Computed values

MnSnBi (Fmmm, No. 69) / GGA-PBE / energy of formation: 0.12 eV per atom